First-principles data

With r2SCAN, we obtain for Y₃Pt₂Ge₃ (yttrium platinum germanide) [Cmcm, No. 63] a net magnetic moment μ of 0.0 μ_B/atom.